Computed values

monoclinic GaAlO3(100) surface, 5.8 Å thick film
functional: HSE06@PBE
electron affinity: 3.27 eV

Bi1 Sb3 Se2 Te4 [No. 8]
functional: RPBE+D3
remark: doubtful: the gap is so narrow that the bands may be crossed or inverted
calculated band gap: 0.06 eV